Computed values

Task: estimate the HSE result for gold replacing palladium (site 1 of 3) in La₂Pd₄As₃P (P4̄m2, #115) (1 in every 16 substituted).
Answer: density of states within about 0.4 eV of the Fermi level 0.267 states/eV per atom